hexagonal Zr2S (P6_3/mmc, no. 194); r2SCAN; calculated E_g: 0.00 eV
monoclinic Ca4LaBiTa2O12 (100) (P2_1, no. 4); r2SCAN; surface energy γ: 0.99 J/m2